At the DFT-HSE06 level, C on O's site in ZrO2 [P42/nmc] (with the pure elements as reservoirs) (remark: not checked against measurements) shows a formation energy (charge -2, Fermi level at VBM) of 14.96 eV.

According to r²SCAN with HSE06 band edges + a polaron self-interaction correction, Li on Ga's site in ZnInGaO4 [R3m] (in the growth that favours it most, with chemical potentials relative to the elements of -2.91 eV for Li and -3.76 eV for Ga) (remark: not checked against measurements) has a formation energy (charge -1, Fermi level at VBM) of 3.98 eV and a formation energy for E$_F$ in the middle of the band gap of 2.47 eV.

According to r²SCAN+rVV10 with HSE06 band edges, gadolinium replacing molybdenum in 2H-molybdenum disulfide (under the most favourable growth conditions for the dopant, Δμ_Gd = -6.14 eV and Δμ_Mo = -2.97 eV relative to the elemental phases) (remark: the defect may not keep this charge in a larger cell; the guest's 4f shell is frozen; not checked against measurements) has a formation energy (charge +1, Fermi level at VBM) of 5.00 eV.

At the r²SCAN with HSE06 band edges level, an interstitial fluorine atom in low quartz (silica) (dopant-favourable growth limit, μ_F − μ_F(elemental) = -2.55 eV) (remark: a lower state may be missing; not checked against measurements) shows a formation energy (charge 0, Fermi level at VBM) of 3.26 eV, a formation energy (charge -1, Fermi level at VBM) of 5.42 eV and a formation energy for E$_F$ in the middle of the band gap of 1.53 eV.

At the r²SCAN+rVV10 with HSE06 band edges level, hydrogen replacing selenium in 2H-molybdenum diselenide (under the most favourable growth conditions for the dopant, Δμ_H = -0.71 eV and Δμ_Se = -1.13 eV relative to the elemental phases) (remark: not checked against measurements) shows a formation energy (charge +1, Fermi level at VBM) of 1.75 eV, a formation energy (charge 0, Fermi level at VBM) of 2.13 eV, a formation energy (charge -1, Fermi level at VBM) of 2.98 eV and a formation energy for E$_F$ in the middle of the band gap of 2.13 eV.

At the r²SCAN with HSE06 band edges + a hydrogenic model with r²SCAN's band mass level, an interstitial arsenic atom in monoclinic WO$_3$ (tungsten trioxide) [P2$_1$/c] (dopant-favourable growth limit, μ_As − μ_As(elemental) = 0 eV) (remark: a lower state may be missing; not checked against measurements) shows a formation energy (charge +2, Fermi level at VBM) of -4.34 eV, a formation energy (charge +1, Fermi level at VBM) of -1.28 eV and a formation energy (charge 0, Fermi level at VBM) of 1.81 eV.

At the r²SCAN with HSE06 band edges level, silicon replacing phosphorus in zinc-blende boron phosphide [F-43m] (under the most favourable growth conditions for the dopant, Δμ_Si = 0 eV and Δμ_P = -0.7 eV relative to the elemental phases) (remark: not checked against measurements) shows a formation energy (charge 0, Fermi level at VBM) of 1.54 eV, a formation energy (charge -1, Fermi level at VBM) of 1.75 eV and a formation energy for E$_F$ in the middle of the band gap of 0.77 eV.

According to DFT-HSE06, nickel replacing hafnium in monoclinic hafnium oxide (each chemical potential set to the energy per atom of the pure element) (remark: a hybrid suits this metal reservoir poorly; not checked against measurements) has a formation energy (charge -3, Fermi level at VBM) of 18.75 eV.